1. CuAuBa2 in Pmc2_1, neutral Ba-site vacancy (next to 4 Au and 3 Cu), supercell size: 32 atoms, reference: pure elements: DFT (LDA) (remark: doubtful: it includes the strain energy of another functional's geometry) E_form 2.98 eV
2. Al4InP2As3 in Imm2, (100)-oriented surface, film 6.0 angstroms in thickness: PBEsol+D3(BJ) (remark: doubtful: it includes the strain energy of another functional's geometry) γ_surf 1.11 J/m^2
3. AuPt5 in P4/mmm: LDA (VWN) average DOS within approximately ±0.2 eV of the Fermi level 1.527 states/eV per atom
4. Ti2Ta3NbMo10 in Pmmm: DFT-r2SCAN D_calc 10.85 g cm⁻³, ⟨dNN⟩ 2.758 Å, a-axis lattice constant 6.369 Å, cell length b 6.374 Å, c lattice constant 6.375 Å, mean nearest-neighbour (NN) distance of tantalum for a coordination number of 8 2.760 Å
5. CuNiRuTa in Pmmm, Sc replacing Ta, substitution level 1/8: DFT-r2SCAN average DOS within approximately ±0.4 eV of the Fermi level 0.370 states/eV per atom
6. VTiO4 in Pca2_1, Fe replacing vanadium, substitution level 1/8: PBE0 total spin magnetic moment of the cell 11 μB, maximum spin magnetic moment on a single atom 4.140 μB
7. TaHf2S3Te3 in Cm, 2D slab, layer count 1: HSE06+D3(BJ) calculated band gap 0.00 eV
8. antifluorite magnesium germanide, (110)-oriented surface, film 11.2 angstroms in thickness: DFT-r2SCAN γ_surf 0.90 J/m^2
9. Nb2PdSe6 in C2/m: DFT-r2SCAN (remark: doubtful: it includes the strain energy of another functional's geometry) E_f -0.81 eV atom⁻¹
10. WMoGeSi3 in P4/mmm, neutral Si vacancy (next to 1 Ge, 4 Mo, 4 Si and 1 W), 48-atom cell: DFT-HSE06 average DOS within approximately ±0.4 eV of the Fermi level 0.205 states/eV per atom
11. InAg3Au in R3m: SevenNet-l3i5 (machine-learned potential) (remark: without LO-TO splitting) highest phonon wavenumber at q = 0 (without LO–TO splitting) 144 cm^-1
12. IrSr2Ge in R3m, Ni replacing Ir, x_Ni = 25%: DFT-r2SCAN (remark: doubtful) c lattice constant 24.83 Å